[PBE] ordered Na0.5Li0.5CuSe in Immm, #71, +1% biaxial strain in the (001) plane: theoretical band gap Eg = 0.90 eV
[r2SCAN] ordered Hf0.25Zr0.75O2 in C222, #21: theoretical band gap Eg = 4.57 eV